{"compound": "NaBaPbNbO6", "space_group": "F-43m", "method": "r2SCAN", "effective mass of electrons [m0]": 0.29}